Simulation summary

1. ScSi (scandium monosilicide) (Cmcm, #63), Sc self-interstitial (Scᵢ): RPBE (remark: not checked against measurements) effective defect formation energy in the stoichiometric compound at 300 °C 5.58 eV
2. Al_ad on Al-terminated RhAl(111) (CsCl type), unreconstructed surface, lowest-energy termination: RPBE (remark: not checked against measurements; this ideal face wouldn't be stable in equilibrium) 300 °C effective formation energy referred to the bulk crystal at stoichiometry 0.13 eV
3. Al3Nb (I4/mmm), Al-Nb divacancy, D022 structure: r²SCAN (remark: this method missed its lab check on diffusion in compounds; uses lower magnetic states in which it wasn't relaxed) effective defect formation energy in the stoichiometric compound at 300 °C 3.63 eV
4. the Al adatom on Al/Au-terminated fluorite AuAl2(110), ideal cut: RPBE (remark: not checked against measurements; this ideal face wouldn't be stable in equilibrium) 300 °C effective formation energy referred to the bulk crystal at stoichiometry 0.00 eV
5. Al₃Ni₅ (Cmmm, #65), Ni_Al–V_Al defect complex, a < b setting: GGA-PBEsol (remark: the same calculation in r2SCAN missed its lab check on diffusion in compounds; a lower form of the defect may exist) effective defect formation energy in the stoichiometric compound at 300 °C 1.99 eV
6. Ti adatom on the Si-terminated TiSi(110) surface (FeB structure), terminating atoms displaced, lowest energy found at the periodicity of the truncated bulk: GGA-PBEsol (remark: not checked against measurements; its lowest form is Ti on Si's site plus Si adatom; uses lower magnetic states in which it wasn't relaxed; this form of the face wouldn't be stable in equilibrium) 300 °C effective formation energy referred to the bulk crystal at stoichiometry 1.02 eV
7. Cu adatom on (100)-oriented C2/m CuAl with a mixed Al/Cu top layer, ideally cut from the bulk at the most stable terminating plane, unit-cell β of 125°: r²SCAN (remark: not checked against measurements; a lower form of the defect may exist; this ideal face wouldn't be stable in equilibrium) 300 °C effective formation energy referred to the bulk crystal at stoichiometry 0.85 eV
8. the Al adatom on Lu-terminated C15 Al2Lu(100), ideal cut, lowest-energy termination: GGA-PBEsol (remark: not checked against measurements; this ideal face wouldn't be stable in equilibrium) 300 °C effective formation energy referred to the bulk crystal at stoichiometry 0.19 eV
9. Al adatom on Al/Ni-terminated D513 Ni2Al3(01-11), unreconstructed surface, lowest-energy termination: GGA-PBEsol (remark: not checked against measurements; this ideal face wouldn't be stable in equilibrium) 300 °C effective formation energy referred to the bulk crystal at stoichiometry 0.28 eV
10. LaSi2 (I41/amd), La on Si's site paired with one Si vacancy: r²SCAN (remark: this method missed its lab check on diffusion in compounds; uses lower magnetic states in which it wasn't relaxed) effective defect formation energy in the stoichiometric compound at 300 °C 4.48 eV
11. the Si adatom on Si/Ti-terminated C49 TiSi2(001), ideal cut: RPBE (remark: not checked against measurements; this ideal face wouldn't be stable in equilibrium) 300 °C effective formation energy referred to the bulk crystal at stoichiometry -0.54 eV
12. surface Si vacancy on Si-terminated ZrSi₂(130) (C49 structure), unreconstructed surface, lowest-energy termination: r²SCAN (remark: not checked against measurements; this ideal face wouldn't be stable in equilibrium) 300 °C effective formation energy referred to the bulk crystal at stoichiometry -0.14 eV